Computed values

HISS predicts that V_O in amorphous In-Ga-O (In:Ga = 1:5 at. ratio) (180-atom sample no. 6) (remark: a learned potential made the glass; not checked against measurements; corrected for the glass's own relaxation) has a long-range diffusion barrier relative to the most stable site, q = +2 of 1.89 eV. DD-PBE0 predicts that V_O in amorphous In-Zn-O (In:Zn = 1:2 at. ratio) (156-atom sample no. 7) (remark: a learned potential made the glass; not checked against measurements; the highest saddle's energy is only estimated) has a long-range diffusion barrier relative to the most stable site, q = +2 of 1.22 eV. DD-PBE0 gives oxygen vacancy (V_O) in low-density amorphous InGaZnO4 (ρ = 4.75 g/cm³) (168-atom sample no. 7) (remark: a learned potential made the glass; not checked against measurements) a long-range diffusion barrier relative to the most stable site, q = +2 of 1.65 eV. HISS predicts that H_i in a-In-Ga-Zn-O (In:Ga:Zn = 1:3:2) (168-atom sample no. 8) (remark: a learned potential made the glass; the activation energy is too high, to judge by measurements) has a long-range diffusion barrier relative to the most stable site, q = +1 of 1.45 eV. r²SCAN gives interstitial H in amorphous In-Ga-Zn oxide (In:Ga:Zn = 1:1:2) (162-atom sample no. 2) (remark: a learned potential made the glass; the activation energy is too high, to judge by measurements) a long-range diffusion barrier relative to the most stable site, q = +1 of 0.98 eV. HISS predicts that V_O in amorphous Ga-Zn-O (Ga:Zn = 2:1 at. ratio) (168-atom sample no. 1) (remark: a learned potential made the glass; not checked against measurements) has a long-range diffusion barrier relative to the most stable site, q = +2 of 2.35 eV. HSE06 predicts that H_i in a-In-Ga-Zn-O (In:Ga:Zn = 3:2:1) (mean over samples) (remark: a learned potential made the glass; the activation energy is too high, to judge by measurements) has a long-range diffusion barrier relative to the most stable site, q = +1 of 1.25 eV. DD-PBE0 gives interstitial H in amorphous In-Zn oxide (In:Zn = 1:5) (150-atom sample no. 6) (remark: a learned potential made the glass; the activation energy is too high, to judge by measurements; the highest saddle's energy is only estimated) a long-range diffusion barrier relative to the most stable site, q = +1 of 1.02 eV. HISS gives O-site vacancy in amorphous quaternary In–Ga–Zn–O, In:Ga:Zn = 4:2:3 (168-atom sample no. 5) (remark: a learned potential made the glass; not checked against measurements) a long-range diffusion barrier relative to the most stable site, q = +2 of 1.71 eV. HSE06 (relaxed in HSE06) gives H_i in a-In-Ga-Zn-O (In:Ga:Zn = 1:4:1) (174-atom sample no. 4) (remark: a learned potential made the glass; the activation energy is too high, to judge by measurements) a long-range diffusion barrier relative to the most stable site, q = +1 of 1.60 eV. HSE06 (relaxed in HSE06) predicts that V_O in amorphous Ga-Zn-O (Ga:Zn = 1:5 at. ratio) (150-atom sample no. 5) (remark: a learned potential made the glass; not checked against measurements) has a long-range diffusion barrier relative to the most stable site, q = +2 of 1.53 eV. DD-PBE0 gives H_i in a-In-Ga-Zn-O (In:Ga:Zn = 3:1:1) (168-atom sample no. 4) (remark: a learned potential made the glass; the activation energy is too high, to judge by measurements) a long-range diffusion barrier relative to the most stable site, q = +1 of 1.10 eV. HSE06 (relaxed in HSE06) gives V_O in amorphous In-Ga-O (In:Ga = 1:2 at. ratio) (180-atom sample no. 4) (remark: a learned potential made the glass; not checked against measurements; corrected for the glass's own relaxation) a long-range diffusion barrier relative to the most stable site, q = +2 of 1.33 eV. r²SCAN gives an O vacancy in amorphous In-Ga-Zn oxide (In:Ga:Zn = 1:3:6) (mean over samples) (remark: a learned potential made the glass; not checked against measurements) a long-range diffusion barrier relative to the most stable site, q = +2 of 1.48 eV. DD-PBE0 predicts that V_O in amorphous In-Zn-O (In:Zn = 5:1 at. ratio) (174-atom sample no. 1) (remark: a learned potential made the glass; not checked against measurements) has a long-range diffusion barrier relative to the most stable site, q = +2 of 1.22 eV. HSE06 gives V_O in amorphous In-Ga-O (In:Ga = 3:1 at. ratio) (180-atom sample no. 7) (remark: a learned potential made the glass; not checked against measurements) a long-range diffusion barrier relative to the most stable site, q = +2 of 1.51 eV. HISS gives amorphous In2O3 with an O vacancy (180-atom sample no. 6) (remark: a learned potential made the glass; not checked against measurements; corrected for the glass's own relaxation) a long-range diffusion barrier relative to the most stable site, q = +2 of 1.22 eV. HISS gives amorphous Ga2O3 with an O vacancy (mean over samples) (remark: a learned potential made the glass; not checked against measurements) a long-range diffusion barrier relative to the most stable site, q = +2 of 1.99 eV. HSE06 (relaxed in HSE06) predicts that O-site vacancy in amorphous quaternary In–Ga–Zn–O, In:Ga:Zn = 4:1:1 (174-atom sample no. 7) (remark: a learned potential made the glass; not checked against measurements; the highest saddle's energy is only estimated) has a long-range diffusion barrier relative to the most stable site, q = +2 of 1.43 eV. HISS gives interstitial H in non-crystalline In-Zn oxide of metal ratio In:Zn = 1:3 (153-atom sample no. 6) (remark: a learned potential made the glass; the activation energy is too high, to judge by measurements; the highest saddle's energy is only estimated) a long-range diffusion barrier relative to the most stable site, q = +1 of 1.47 eV. r²SCAN predicts that O-site vacancy in amorphous quaternary In–Ga–Zn–O, In:Ga:Zn = 1:1:4 (156-atom sample no. 4) (remark: a learned potential made the glass; not checked against measurements) has a long-range diffusion barrier relative to the most stable site, q = +2 of 1.47 eV. DD-PBE0 predicts that an O vacancy in amorphous In-Ga-Zn oxide (In:Ga:Zn = 2:1:1) (171-atom sample no. 4) (remark: a learned potential made the glass; not checked against measurements; the highest saddle's energy is only estimated; corrected for the glass's own relaxation) has a long-range diffusion barrier relative to the most stable site, q = +2 of 1.11 eV. HSE06 gives interstitial H in non-crystalline In-Ga oxide of metal ratio In:Ga = 1:1 (180-atom sample no. 4) (remark: a learned potential made the glass; the activation energy is too high, to judge by measurements) a long-range diffusion barrier relative to the most stable site, q = +1 of 1.50 eV. DD-PBE0 predicts that interstitial H in amorphous Ga-Zn oxide (Ga:Zn = 1:2) (156-atom sample no. 7) (remark: a learned potential made the glass; the activation energy is too high, to judge by measurements) has a long-range diffusion barrier relative to the most stable site, q = +1 of 1.49 eV.